Computed values

| formula | space group | system | method | calculated smallest direct gap [eV] |
|---|---|---|---|---|
| BiSbS3 | Pnma | keeping the BiSbSe3 lattice | PBE | 1.384 |